Compound & System & Method & Remark & Atoms-in-molecules (AIM) charge on Cu in the ground state [e] & Final-state partial charge on Cu from Bader analysis, including the charge of the core hole [e] \\
\hline
bare Cu(111) & surface Cu atom (bonded to 9 Cu, and to Cl of the adsorbate; 0.2 Å above the adsorbate-free surface's top heavy atom; one of 2 alike) beside intact adsorbed ZnCl2, coverage 1.14 per nm² & r2SCAN on r2SCAN+rVV10 geometries & at best metastable, as a reacted form is lower & 0.15 & 0.65 \\